First-principles data

hybrid DFT (HSE06) run on C15KN15Pt7 (space group C2, no. 5) finished: theoretical least direct gap = 4.11 eV, theoretical band gap with spin-orbit coupling = 3.74 eV
hybrid DFT (HSE06) run on Li2BeC (space group P3m1) finished: theoretical least direct gap = 1.11 eV
hybrid DFT (HSE06) run on MgCdSn2O6 (magnesium cadmium tin oxide) (space group Amm2, no. 38) finished: theoretical least direct gap = 3.13 eV, density = 6.82 g/cm³, energy above competing phases = 148 meV/atom
hybrid DFT (HSE06) run on BeIn2Te4 (space group I-42m) finished: theoretical least direct gap = 1.54 eV
hybrid DFT (HSE06) run on Li2SrV2O7 (lithium strontium vanadium oxide) (space group I4/mmm, no. 139) finished: theoretical least direct gap = 1.64 eV
hybrid DFT (HSE06) run on RbTlPt3Se4 (rubidium thallium platinum selenide) (space group Cm, no. 8) finished: theoretical least direct gap = 1.66 eV
hybrid DFT (HSE06) run on Tc5ZnGa3Si6 (technetium zinc gallium silicide) (space group Cm, no. 8) finished: theoretical least direct gap = 1.14 eV
hybrid DFT (HSE06) run on BiBrI2 (space group C2/m, no. 12) finished: theoretical least direct gap = 2.21 eV
hybrid DFT (HSE06) run on CsAsO2 (space group Pbcm) finished: theoretical least direct gap = 5.09 eV
hybrid DFT (HSE06) run on BaO (space group P63/mmc) finished: theoretical least direct gap = 3.49 eV; vs observed: BaO (NaCl type, Fm-3m): smallest direct gap 3.98 eV (single crystal, 2 K, direct gap at X point)
hybrid DFT (HSE06) run on As3PS6 (space group P1) finished: theoretical least direct gap = 2.53 eV
hybrid DFT (HSE06) run on LiCu3S2 (lithium copper sulfide) (space group P-4m2, no. 115) finished: theoretical least direct gap = 1.17 eV, density = 5.01 g/cm³, energy above competing phases = 31 meV/atom
hybrid DFT (HSE06) run on Cs-Ba-Bi compound CsBaBi (space group Pnma, no. 62) finished: theoretical least direct gap = 1.26 eV, density = 5.21 g/cm³, energy above competing phases = -55 meV/atom
hybrid DFT (HSE06) run on KZnI (potassium zinc iodide) (space group P4/nmm, no. 129) finished: theoretical least direct gap = 3.49 eV, density = 2.40 g/cm³
hybrid DFT (HSE06) run on MgZrCl6 (magnesium zirconium chloride) (space group Fm-3m, no. 225) finished: theoretical least direct gap = 4.35 eV
hybrid DFT (HSE06) run on Cs6PtTe2 (cesium platinum telluride) (space group Fm-3m, no. 225) finished: theoretical least direct gap = 2.24 eV